RPBE//rev-vdW-DF2 gives HCOO_ad on the iridium (211) facet already bearing Cp ligands at a surface density of 1.6 nm⁻² (1.82 nm² of surface per periodic cell) (remark: the same calculation in rev-vdW-DF2 missed its lab check on clean surfaces) a formation energy referenced to gas-phase H₂O, CH₄ and H₂ of 1.24 eV.